First-principles data

Calculations on Pt2AuIn in I4/mmm with r²SCAN yield a shear elastic modulus of 46.6 GPa, an elastic modulus (E) of 129 GPa, a Poisson's ratio ν of 0.39, a mass density of 17.3 g/cm3, a bulk modulus (K) of 188 GPa and a universal elastic anisotropy index of 0.51.

Calculations on Na2ScCrS4 in P2/m with r²SCAN yield a formation energy from the elements of -1.6 eV/atom.

Calculations on Ag5ICl8 in I-4m2 with r2SCAN+rVV10 yield an average volume per atom of 26 Å^3/atom.

Calculations on Hf3Zr3AlSb2 in P-62m with r²SCAN yield a CIE L* of 77, a CIELAB a* of 5, a b* of 9 and a C*ab of 10.

Calculations on MgIrSn4 in I4/mcm with r²SCAN yield an unscreened plasma energy of the conduction electrons of 3.98 eV, a smallest principal Drude plasma energy ħω_p of 2.83 eV, a first (lowest) plasmon energy of 14.56 eV, an absorptance averaged over the solar spectrum in the opaque limit of 39 %, a VLT (10 nm film) of 18 % and a spectral width of the indefinite-permittivity range of 0.00 eV.

Calculations on Ti2CuSn in P4/mmm with r²SCAN yield an unscreened plasma energy of the conduction electrons of 3.27 eV, a smallest principal Drude plasma energy ħω_p of 1.79 eV, a first (lowest) plasmon energy of 15.52 eV, an absorptance averaged over the solar spectrum in the opaque limit of 47 %, a VLT (10 nm film) of 26 % and a spectral width of the indefinite-permittivity range of 0.00 eV.

With r²SCAN, we obtain for MnAu4Zn in C2/m a manganese 3d occupation number per atom of 5.5, an occupied Mn 3d band center relative to the Fermi level of -3.35 eV, a gold 5d occupation number per atom of 9.8, an occupied Au 5d band center relative to the Fermi level of -4.70 eV, a zinc 3d occupation number per atom of 10 and an occupied Zn 3d band center relative to the Fermi level of -7.65 eV.

Calculations on Pd6SnTe in P4/mmm with r²SCAN yield a formation energy from the elements of -0.3 eV/atom.

With r²SCAN, we obtain for Sc5Zr in Amm2 a C44 of 35.8 GPa, a C55 of 33.8 GPa and a C66 of 34.2 GPa.

Calculations on Nd5CuBi3 in P6_3/mcm with r2SCAN+rVV10 (remark: metallic, and in good metals electrons carry most of the heat) yield a Pugh's ductility index (B/G) of 2.32, a longitudinal elastic wave velocity (vl) of 3.31 km/s, a sound velocity vT (shear mode) of 1.73 km/s, a mean sound velocity vm of 1.94 km/s, a T_Debye of 188 K and a minimum lattice thermal conductivity of 0.40 W/(m·K).

With r2SCAN+rVV10, we obtain for C16H8O3 in P-1 a formation energy from the elements of -0.1 eV/atom.

With r²SCAN, we obtain for Ca5AgIn4 in P4/mmm a CIE L* of 80, a CIELAB a* of 7, a b* of 4 and a C*ab of 8.

With r²SCAN, we obtain for cesium hexafluoroosmate(IV) (Cs2OsF6) in P-3m1 a bulk modulus K of 25 GPa.

Calculations on CsRbBeBr4 in P2_1/m with r2SCAN+rVV10 shifted to the HSE06 gap yield a refractive index extrapolated to infinite wavelength of 1.72, a high-frequency dielectric constant of 2.97, an index of refraction at 589 nm of 1.75, a Δn (long-wavelength limit) of 0.004, an optical birefringence at 589 nm of 0.004 and an Abbe no. of 41.

Calculations on KAu2SbS4 in I222 with r2SCAN+rVV10 yield an energy separation between the two highest valence bands of 0.77 eV.

With HSE06, we obtain for LiW6CCl18 in P1 a calculated band gap Eg of 1.0 eV.

With r2SCAN+SOC, we obtain for Ba3In2MoO9 in P-3m1 a valence-band spin-splitting energy of 0.00 meV, a valence-band spin-splitting coefficient α of 0.00 eV Å, a conduction-band spin splitting of 0.00 meV and a spin-splitting coefficient αCB of 0.00 eV Å.

With r²SCAN, we obtain for CaCuAl6 in P4/mmm an optical absorption per unit volume of a small spherical particle in water between 400 and 700 nm of 7.9 μm²/μm³ and an optical absorption per unit volume of a small spherical particle in water between 700 and 1350 nm of 4.7 μm²/μm³.

With r2SCAN+rVV10, we obtain for C6H6NBr in P2_1/m a bromine 4p occupation number per atom of 5.1 and a mean energy of the filled bromine 4p states measured from the valence band edge of -1.95 eV.

With r²SCAN, we obtain for Y3MnB7 in Cmcm a shear elastic modulus of 150 GPa, an elastic modulus (E) of 345 GPa, a Poisson's ratio ν of 0.15, a mass density of 5.23 g/cm3, a bulk modulus (K) of 164 GPa and a universal elastic anisotropy index of 0.07.

Calculations on Zr2TiSnO8 in P2 with r²SCAN yield a Pugh's ductility index (B/G) of 2.51, a longitudinal elastic wave velocity (vl) of 7.18 km/s, a sound velocity vT (shear mode) of 3.66 km/s, a mean sound velocity vm of 4.10 km/s, a T_Debye of 537 K and a minimum lattice thermal conductivity of 1.6 W/(m·K).

With r2SCAN+U, we obtain for 6H-CsNiF3 in P63/mmc a density of states effective mass for electrons of 6.4 m₀, a 300 K effective density of conduction-band states NC of 4.1e+20 per cm³, a separation between the lowest conduction band and the next one of the same spin of 0.00 eV, an energy of the opposite-spin conduction band minimum above the CBM of 0.18 eV, a hole effective mass of 13 m₀ and a hole density-of-states effective mass of 8.6 m₀.

Calculations on LiTlHPO3 in C2 with r2SCAN+rVV10 yield an average Bader volume of Li of 2.9 Å³, an average Bader volume of Tl of 28.5 Å³, an average Bader volume of H of 10.4 Å³, an average Bader volume of P of 3.7 Å³ and an average Bader volume of O of 16.3 Å³.

With r²SCAN, we obtain for Ca2CuSi2 in C2/m a bulk modulus K of 62 GPa.

Calculations on La3PdIn5 in P-62m with r²SCAN yield an indium 5s occupation number per atom of 1.1, an occupied In 5s band center relative to the Fermi level of -5.76 eV, an indium 5p occupation number per atom of 2.1 and an occupied In 5p band center relative to the Fermi level of -2.25 eV.

Calculations on MnAu8In2 in Immm with r²SCAN yield a shear elastic modulus of 19.2 GPa, an elastic modulus (E) of 54.7 GPa, a Poisson's ratio ν of 0.42, a mass density of 14.9 g/cm3, a bulk modulus (K) of 118 GPa and a universal elastic anisotropy index of 0.77.

Calculations on MnPaSbO6 in P-31c with r2SCAN+U yield a mn* parallel to the (001) plane of 18 m₀.

Calculations on Li5CuF8 in R-3m with HSE06 yield a calculated band gap Eg of 3.6 eV.

With r²SCAN, we obtain for SrAg2GaSn in Imm2 a bulk modulus K of 58 GPa.

Calculations on CaAc2InN in P4/mmm with r2SCAN+rVV10 yield a plasma frequency ωp of 1.41 eV, an RMS Fermi velocity of 3.70 ×10⁵ m/s, a resistivity–mean free path product (ρλ) of 99.4 ×10⁻¹⁶ Ω m², an ωp,min of 1.38 eV, a largest principal value of ωp of 1.46 eV and a ρλ product along the best axis of 94.7 ×10⁻¹⁶ Ω m².

Calculations on IrCu5Zn6 in Cmmm with r²SCAN yield an imaginary part of the dielectric constant due to interband transitions at 3 eV of 11 and an imaginary part of the dielectric constant due to interband transitions at 5 eV of 7.7.

With r2SCAN+rVV10, we obtain for LiPbGdSe3 in C2/m a selenium 4p occupation number per atom of 4.8 and a mean energy of the filled selenium 4p states measured from the valence band edge of -1.90 eV.